Simulation summary

Formula & Space group & Case & Theory & Remark & Result \\
\hline
Pd & Fm-3m & O trapped at a vacancy, O next to 3 Pd & PBEsol on rescaled r2SCAN geometries & not checked against measurements; run without spin, though r2SCAN would give the crystal moments & binding energy of interstitial oxygen to the vacancy excluding ZPE (positive for attraction) 1.06 eV; trapping energy of interstitial oxygen at the vacancy (positive if trapping is favourable, including r2SCAN zero-point energy) 1.08 eV \\
gas-phase reaction Hf(allyl)(NMe2)3 → Hf(NMe2)3 + allyl & - & - & a collision-limit estimate on ωB97M-V//PBE0-D3(BJ) & not checked against measurements & upper bound on log10(k∞/s⁻¹) at 200 °C -12.9; upper bound on log10(k∞/s⁻¹) at 300 °C -7.3; upper bound on log10(k∞/s⁻¹) at 400 °C -3.4 \\
ring-C6 adsorbed on Si-terminated Mo3Si(110) & - & ring-C6: a ring of bare carbon atoms & optB88-vdW//rev-vdW-DF2 & the same calculation in rev-vdW-DF2 missed its lab check & reaction energy of formation from gaseous CH$_{4}$ and gaseous H$_{2}$ 11.30 eV \\
TaSi$_{2}$ (tantalum silicide) & P6$_{2}$22 & vacancy-assisted tungsten migration, Ta-site substitutional–vacancy pair, vacancy also on the Ta site & r2SCAN & not checked against measurements; a lower path may be missing; activation energies built on it missed their lab check & barrier to long-range 3D migration 6.07 eV; E$_{saddle}$,max (solute hops) − E$_{min}$ (solute–vacancy pair) 6.07 eV \\
low-density a-InGaZnO$_{4}$ model with ρ = 5.24 g·cm⁻³ & - & Ga atom (bonded to 4 O at 1.78 to 1.93 Å), defect-free, melt-quenched sample 8 & HSE06 on r2SCAN geometries & such values missed their lab check; a learned potential made the glass & ⁷¹Ga C_Q -33.1 MHz \\
O interstitial in amorphous Ga$_{2}$O$_{3}$ & - & at the position where it settles into a peroxide moiety at charge 0, one O bridging Ga atoms at 1.95 and 2.10 Å, the other bridging Ga atoms at 1.93 and 2.01 Å & HSE06 (relaxed in HSE06) & a learned potential made the glass; not checked against measurements, and a related check on crystals missed; one site in one model & U_eff 0.01 eV \\
Al(Me-amd)(CH$_{3}$)* → Al(CH$_{3}$)* + Me-amd* on Al/Rh-terminated RhAl(110) & - & Me-amd: N,N'-dimethylacetamidinate & rev-vdW-DF2 & this method missed its lab check & forward activation barrier from the adsorbed reactant 0.34 eV \\
gas-phase dissociative ionization e⁻ + YMe2(OH) → YMe2⁺ + OH + 2 e⁻ & - & - & CCSD(T)//ωB97X-D3(BJ) & not checked against measurements & 0 K thermochemical threshold energy 11.31 eV \\
initially bare InP(110), after adsorbing 8.2 Cl per nm² & - & 1.47 nm² cell & RPBE//r2SCAN+rVV10 & a rebuilt layer, which a real surface needn't reach; r2SCAN+rVV10 missed its lab check on level shifts & ΔV$_{vac}$ relative to the unmodified surface, referenced to the bulk-like potential in the slab interior 1.57 eV \\
HNEtMe adsorbed on hydroxylated monoclinic HfO2(-111), with 2.3 terminal OH and 2.3 bridging OH per nm² & - & molecularly adsorbed at 0.76 per nm² & r2SCAN+rVV10 & - & adsorption-induced deformation energy of the surface 0.29 eV; deformation energy of the adsorbate 0.11 eV; adsorbate-surface interaction energy relative to the deformed fragments -1.94 eV; non-local van der Waals contribution to the adsorption energy -0.41 eV \\
hydroxylated α-Al$_{2}$O$_{3}$(0001) (15.3 bridging OH/nm²) & - & O atom (bonded to C and Ti; accepting 2 H bonds from O; one of 4 alike) of intact adsorbed Ti(OiPr)4, coverage 0.73 × 10¹⁴ cm⁻² & r2SCAN ΔSCF on r2SCAN+rVV10 geometries & not checked against measurements & core-level O 1s binding-energy shift (relative to O bonded to C and Ti in gaseous Ti(OiPr)4) -0.73 eV; initial-state part of the O 1s shift (relative to O bonded to C and Ti in gaseous Ti(OiPr)4) 0.11 eV; final-state (screening) part of the O 1s shift (relative to O bonded to C and Ti in gaseous Ti(OiPr)4) -0.84 eV \\
an antiparallel bilayer of HfS2 in AbC AcB stacking & - & at +2% biaxial strain, sites lettered from the bottom, anions in capitals & HSE06-D3(BJ) on r2SCAN+rVV10 geometries & not checked against measurements & out-of-plane potential difference (top minus bottom, in vacuum) 8.4 mV \\